crystal & case & functional & remark & C_Q(¹⁷O) [MHz] \\
\hline
reduced-density amorphous InGaZnO₄ (ρ = 5.24 g cm⁻³) & O atom (bonded to 2 In and 1 Ga; 2.80 Å from the defect) at an O vacancy holding one H (charge -1; as H on metal; the missing O was bonded to 1 In, 1 Ga and 1 Zn; nearest metals Zn at 1.6 Å, Ga at 2.1 Å, In at 2.7 Å, In at 3.6 Å and In at 3.7 Å) & LAK on r2SCAN geometries & such values missed their lab check; a learned potential made the glass; metals trap two of the electrons, and in HSE06 such forms are almost never as stable as charge +1; includes a lasting rearrangement of the glass & 4.95 \\